- Si(110) surface with its remaining dangling bonds terminated by H, reaction SiH2CH3* → SiH* + CH4(g) (elimination from an adsorbed fragment; the group's CH3 leaves with one of its own H atoms) at two bonded surface atoms (Si-SiH2CH3 and Si-H), 1.25 nm² slab cell: r2SCAN+rVV10 (remark: not checked against measurements) activation barrier (from the start of the path) 2.76 eV, reverse barrier (from the adsorbed products) 0.94 eV
- hydroxylated α-cristobalite SiO2(101) with 4.9 single silanols per nm², reaction O-H* + Mo(NtBu)2(NMe2)2 → O-Mo(NtBu)(NHtBu)(NMe2)2* (addition across a double bond), 1.63 nm² slab cell: ωB97M-V//r2SCAN+rVV10 (remark: not checked against measurements) activation barrier (from the adsorbed state) 0.49 eV, transition-state energy (relative to the separated reactants) -0.66 eV, reverse barrier 0.61 eV, overall barrier (largest rise from any state to a later one) 0.49 eV
- β-Si3N4(0001) bearing 6.0 NH2 groups and 6.0 NH groups per nm², reaction N-MoCl4* + NH3 → N-MoCl3(NH2)* + HCl (co-reactant's ligand exchange; following N-H* + MoCl5 → N-MoCl4* + HCl; the grafted Mo is bonded to one N of the surface; one surface proton has also moved), 1.50 nm² slab cell: HSE06-D3(BJ)//r2SCAN+rVV10 (remark: r2SCAN+rVV10 missed its lab check on barriers) activation barrier (from the adsorbed state) 1.33 eV, transition-state energy (relative to the separated reactants) 0.49 eV
- H-saturated Si(001)-(2×1) surface, reaction SiH3CH3(g) + H* → SiH2CH3* + H2(g) (exchange with a surface group; the two bonds swap partners) at a surface Ge atom next to Ge, periodic cell with a 2.36 nm² cross section: rev-vdW-DF2//r2SCAN+rVV10 (remark: not checked against measurements) activation barrier (from the adsorbed state) 1.81 eV, transition-state energy (relative to the separated reactants) 1.55 eV, reverse barrier (from the adsorbed products) 1.98 eV, overall barrier (largest rise from any state to a later one, desorption included) 1.81 eV
- clean germanium (001) surface with a 2×1 reconstruction, reaction Si3H8(g) → Si2H5* + SiH3* (dissociative adsorption; the two halves go to facing atoms of two dimer rows) at whichever two nearby dimer atoms give the lowest path (bare Ge and bare Ge), 2.56 nm² slab cell: rev-vdW-DF2//r2SCAN+rVV10 (remark: r2SCAN+rVV10 missed its lab check on barriers) activation barrier (from the adsorbed state) 0.63 eV, transition-state energy (relative to the separated reactants) 0.02 eV, reverse barrier 1.34 eV, overall barrier (largest rise from any state to a later one) 0.63 eV
- amorphous Al2O3 with 7.2 OH per nm², reaction O-H* + RuCpEt(CO)2 → O-Ru(C5H5)(CO)2* + C2H6 (RuCpEt(CO)2 = dicarbonyl(cyclopentadienyl)(ethyl)ruthenium), 1.11 nm² cell: rev-vdW-DF2//r2SCAN+rVV10 (remark: r2SCAN+rVV10 missed its lab check on barriers; includes a surface proton's move; one patch of a glass that a learned potential made; the saddle may be that of another motion; the slab has a lower form) activation barrier (from the adsorbed state) 1.70 eV
- clean ruthenium (0001) surface, reaction benzaldehyde → C7H5O* + H* (by C-H scission), lateral cell area: 1.01 nm²: rev-vdW-DF2//r2SCAN+rVV10 (remark: r2SCAN+rVV10 missed its lab check on barriers) activation barrier (from the adsorbed state) 0.46 eV, transition-state energy (relative to the separated reactants) -2.88 eV
- hydroxylated monoclinic HfO2(001), with 7.6 bridging OH per nm², reaction O-H* + AlMe2(OiPr) → O-AlMe(OiPr)* + CH4 (first ligand exchange), periodic cell with a 1.06 nm² cross section: rev-vdW-DF2//r2SCAN+rVV10 (remark: r2SCAN+rVV10 missed its lab check on barriers) activation barrier (from the adsorbed state) 0.66 eV, transition-state energy (relative to the separated reactants) -1.82 eV, reverse barrier (from the adsorbed products) 0.78 eV
- clean Si0.25Ge0.75(001)-(2×1) with a_in-plane = a_Si (ε = −3.0%), reaction BH3(g) → BH2* + H* (dissociative adsorption) at the two atoms of one dimer (bare Si and bare Si), 2.36 nm² slab cell: rev-vdW-DF2//r2SCAN+rVV10 (remark: r2SCAN+rVV10 missed its lab check on barriers; one random arrangement of the alloy) activation barrier (from the adsorbed state) 0.08 eV, transition-state energy (relative to the separated reactants) -1.75 eV, reverse barrier 0.04 eV
- bare Cu(111), reaction EtSH → SEt* + H* (by S-H scission; EtSH = ethanethiol), 0.88 nm² cell: optB88-vdW//r2SCAN+rVV10 (remark: r2SCAN+rVV10 missed its lab check on barriers) activation barrier (from the adsorbed state) 0.53 eV, transition-state energy (relative to the separated reactants) -0.25 eV
- 4H-SiC(0001), with one H on each top Si atom, reaction Si-H* + Si2Cl6 → Si-Si(SiCl3)Cl2* + HCl (ligand exchange on a hydrogen-ended surface; SiCl3 = trichlorosilyl), periodic cell with a 0.98 nm² cross section: r2SCAN+rVV10 (remark: not checked against measurements; on the hexagonally stacked one of this polytype's two terraces) activation barrier (from the adsorbed state) 3.56 eV, transition-state energy (relative to the separated reactants) 3.18 eV, reverse barrier (from the adsorbed products) 2.18 eV, overall barrier (largest rise from any state to a later one, desorption included) 3.56 eV